Simulation summary

Ga3AlSb4 in P-4m2 by PET-OMAD-S (machine-learned potential) => lowest optical phonon frequency at Γ (imaginary shown as negative) 49.02 1/cm
Y2Sc2InN5 in I4/mmm, -2.4% biaxial strain in the (001) plane by PET-OMAD-S (machine-learned potential) => strain-induced change in total energy 17.76 meV atom⁻¹, average in-plane stress (tensile positive) -9.979 GPa
GaVO4 in I-4m2 by PET-OMAD-S (machine-learned potential) => lowest optical phonon frequency at Γ (imaginary shown as negative) -311.1 1/cm
KGaF4 in I-4m2 by GGA-PBE => average electronic part of the relative permittivity 1.948
SrMgBr4 in R-3m by GGA-PBE => D_calc 3.889 g/cm^3, mean NN distance 2.850 Å, unit-cell parameter a 5.349 Å, cell length c 22.31 Å, average distance from the Br site to its first coordination shell 3.158 Å
Fe2IrB2 in Pnnm by GGA-PBE => maximum spin magnetic moment on a single atom 2.210 Bohr magnetons
Ag2CdIn2S5 in P3m1 by optB88-vdW => V/N 27.0 Å³/atom
HgMnTe2 in P-3m1 by GGA-PBEsol => calculated energy gap 0.00 eV
HfTiVN3 in I4mm, -1% biaxial strain in the (001) plane by MACE-MPA-0 (machine-learned potential) => strain-induced change in total energy 3.575 meV atom⁻¹, average in-plane stress (tensile positive) -5.755 GPa
ScTlS2 in P6_3/mmc, +1.8% shear strain between [0001] and [1-100] by DFT-LDA => hole conductivity effective mass (directional harmonic mean) 0.293 mₑ, strain-induced change in total energy 0.743 meV atom⁻¹, τ_shear 0.613 GPa
Pd2Ir2GeSi in P-6m2 by PET-OMat-S (machine-learned potential) => formation enthalpy -0.20 eV/atom
In2AuGaP4 in Pmm2, +2.4% biaxial strain in the (100) plane, other dimensions held by GGA-PBEsol => mean NN distance 2.442 Å, minimum first-shell coordination distance d_min of Ga 2.403 Å, d_max from Ga to its first coordination shell 2.420 Å
RuTiO4 in Cmmm by GGA-PBE => density of electronic states g(E) within roughly 0.2 eV on either side of the Fermi level 0.554 states/eV per atom, spin polarisation near the Fermi level -38.67 %, maximum spin magnetic moment on a single atom 0.767 Bohr magnetons
HgSe in P3221 by HSE => calculated energy gap 1.80 eV [experimental value: HgSe (F-43m): band gap 0.0 eV (zero-gap material)]
Ca2ZrSnO6 in Pmm2 by WC (remark: doubtful) => hole conductivity effective mass (directional harmonic mean) 1.633 mₑ
HfSeTe in P3m1, at 2 GPa by PBE+D3(BJ) => density of states at the Fermi energy 0.261 states/eV per atom, average Fermi velocity 4.386 10⁵ m/s